Computed values

With RPBE ΔSCF on r2SCAN+rVV10 geometries, we obtain for a surface Al atom (bonded to 9 Al, and to W of the adsorbate; level with the adsorbate-free surface's top heavy atom) beside intact adsorbed WF6 on adsorbate-free Al(111) (0.91 nm⁻² coverage) (remark: its lab check passed, but had no case like this; partly dissociated, with a bond stretched by over 18%; at best metastable, as a reacted form is lower) a core-level Al 2p3/2 binding energy (from the Fermi level, calibrated to one measured line) of 72.35 eV and a core-level Al 2p3/2 binding-energy shift (relative to the substrate's own line) of -0.29 eV.